r²SCAN+U predicts that FeNiMg₃₀O₃₂ (space group P4/mmm, no. 123) has a rms displacement along one axis at 298 K (Mg) of 0.063 Å, a rms displacement along one axis at 298 K (Ni) of 0.058 Å, a rms displacement along one axis at 298 K (Fe) of 0.060 Å and a rms displacement along one axis at 298 K (O) of 0.063 Å.
DFT-r2SCAN gives half-Heusler CuMgSb a rms displacement along one axis at 298 K (Mg) of 0.105 Å, a rms displacement along one axis at 298 K (Cu) of 0.096 Å and a rms displacement along one axis at 298 K (Sb) of 0.079 Å.
DFT-r2SCAN gives RuTiSi (space group Pnma, no. 62) a rms displacement along one axis at 298 K (Ti) of 0.078 Å, a rms displacement along one axis at 298 K (Ru) of 0.060 Å and a rms displacement along one axis at 298 K (Si) of 0.070 Å.
DFT-r2SCAN predicts that ZnCaSrP₂ (space group Cmc2₁, no. 36) has a rms displacement along one axis at 298 K (Sr) of 0.099 Å, a rms displacement along one axis at 298 K (Ca) of 0.108 Å, a rms displacement along one axis at 298 K (Zn) of 0.113 Å and a rms displacement along one axis at 298 K (P) of 0.097 Å.
r²SCAN+rVV10 gives Sc₃SbTe₂ (space group Immm, no. 71) a rms displacement along one axis at 298 K (Sc) of 0.109 Å, a rms displacement along one axis at 298 K (Sb) of 0.092 Å and a rms displacement along one axis at 298 K (Te) of 0.092 Å.
DFT-r2SCAN gives Na2CeS3 (space group C2/m) a rms displacement along one axis at 298 K (Na) of 0.143 Å, a rms displacement along one axis at 298 K (Ce) of 0.091 Å and a rms displacement along one axis at 298 K (S) of 0.106 Å.
DFT-r2SCAN gives LaMn2Ge2 (space group I4/mmm) a rms displacement along one axis at 298 K (La) of 0.079 Å, a rms displacement along one axis at 298 K (Mn) of 0.087 Å and a rms displacement along one axis at 298 K (Ge) of 0.083 Å.
r²SCAN+rVV10 predicts that AgYCaTe₂Se (space group Cmcm, no. 63) has a rms displacement along one axis at 298 K (Ag) of 0.127 Å, a rms displacement along one axis at 298 K (Ca) of 0.136 Å, a rms displacement along one axis at 298 K (Y) of 0.098 Å, a rms displacement along one axis at 298 K (Te) of 0.101 Å and a rms displacement along one axis at 298 K (Se) of 0.101 Å.
DFT-r2SCAN gives Zn₄CsP₃ (space group P4/mmm, no. 123) a rms displacement along one axis at 298 K (Cs) of 0.140 Å, a rms displacement along one axis at 298 K (Zn) of 0.119 Å and a rms displacement along one axis at 298 K (P) of 0.099 Å.
DFT-r2SCAN gives K2ZnH4 (space group Pnma) a rms displacement along one axis at 298 K (K) of 0.155 Å, a rms displacement along one axis at 298 K (Zn) of 0.129 Å and a rms displacement along one axis at 298 K (H) of 0.215 Å.
r²SCAN+U predicts that V₃O₇ (space group C2/c, no. 15) has a rms displacement along one axis at 298 K (V) of 0.070 Å and a rms displacement along one axis at 298 K (O) of 0.101 Å.
r²SCAN+U gives NbCoSr₄O₈ (space group Cmmm, no. 65) a rms displacement along one axis at 298 K (Sr) of 0.076 Å, a rms displacement along one axis at 298 K (Co) of 0.052 Å, a rms displacement along one axis at 298 K (Nb) of 0.054 Å and a rms displacement along one axis at 298 K (O) of 0.081 Å.
r²SCAN+U predicts that FeCaTeO₆ (space group P-31c, no. 163) (remark: Force constants that were fitted to randomly displaced supercells do give a clearly imaginary mode, which these waves may have missed) has a rms displacement along one axis at 298 K (Ca) of 0.088 Å, a rms displacement along one axis at 298 K (Fe) of 0.072 Å, a rms displacement along one axis at 298 K (Te) of 0.068 Å and a rms displacement along one axis at 298 K (O) of 0.088 Å.
DFT-r2SCAN gives DyCuOSe (space group P4/nmm) a rms displacement along one axis at 298 K (Dy) of 0.074 Å, a rms displacement along one axis at 298 K (Cu) of 0.142 Å, a rms displacement along one axis at 298 K (O) of 0.078 Å and a rms displacement along one axis at 298 K (Se) of 0.095 Å.
r²SCAN+rVV10 predicts that BiMg₃Sb (space group P3m1, no. 156) has a rms displacement along one axis at 298 K (Mg) of 0.143 Å, a rms displacement along one axis at 298 K (Bi) of 0.128 Å and a rms displacement along one axis at 298 K (Sb) of 0.121 Å.
DFT-r2SCAN gives Sm3(BO3)S3 (space group P-1) a rms displacement along one axis at 298 K (Sm) of 0.076 Å, a rms displacement along one axis at 298 K (B) of 0.079 Å, a rms displacement along one axis at 298 K (O) of 0.094 Å and a rms displacement along one axis at 298 K (S) of 0.082 Å.
DFT-r2SCAN predicts that Pd₂BaP₂ (space group P4/mmm, no. 123) has a rms displacement along one axis at 298 K (Ba) of 0.103 Å, a rms displacement along one axis at 298 K (Pd) of 0.108 Å and a rms displacement along one axis at 298 K (P) of 0.093 Å.
r²SCAN+rVV10 predicts that BiCs₃Se₃ (space group P2₁3, no. 198) has a rms displacement along one axis at 298 K (Cs) of 0.182 Å, a rms displacement along one axis at 298 K (Bi) of 0.177 Å and a rms displacement along one axis at 298 K (Se) of 0.178 Å.
r²SCAN+U predicts that V2SiO4 (space group Fd-3m) has a rms displacement along one axis at 298 K (V) of 0.058 Å, a rms displacement along one axis at 298 K (Si) of 0.053 Å and a rms displacement along one axis at 298 K (O) of 0.066 Å.
DFT-r2SCAN gives Al4B6O15 (space group R3) a rms displacement along one axis at 298 K (Al) of 0.060 Å, a rms displacement along one axis at 298 K (B) of 0.068 Å and a rms displacement along one axis at 298 K (O) of 0.072 Å.
r²SCAN+rVV10 gives Cd₂Ba₂O₂TeSe (space group P3m1, no. 156) a rms displacement along one axis at 298 K (Ba) of 0.107 Å, a rms displacement along one axis at 298 K (Cd) of 0.124 Å, a rms displacement along one axis at 298 K (O) of 0.114 Å, a rms displacement along one axis at 298 K (Te) of 0.117 Å and a rms displacement along one axis at 298 K (Se) of 0.110 Å.
DFT-r2SCAN predicts that CuErBaS₃ (space group Cmcm, no. 63) has a rms displacement along one axis at 298 K (Ba) of 0.105 Å, a rms displacement along one axis at 298 K (Er) of 0.082 Å, a rms displacement along one axis at 298 K (Cu) of 0.112 Å and a rms displacement along one axis at 298 K (S) of 0.088 Å.
DFT-r2SCAN gives HgMg₂S₃ (space group Fdd2, no. 43) a rms displacement along one axis at 298 K (Mg) of 0.122 Å, a rms displacement along one axis at 298 K (Hg) of 0.158 Å and a rms displacement along one axis at 298 K (S) of 0.117 Å.
DFT-r2SCAN predicts that wurtzite-stannite Cu2ZnGeS4 (space group Pmn21) has a rms displacement along one axis at 298 K (Cu) of 0.116 Å, a rms displacement along one axis at 298 K (Zn) of 0.104 Å, a rms displacement along one axis at 298 K (Ge) of 0.083 Å and a rms displacement along one axis at 298 K (S) of 0.089 Å.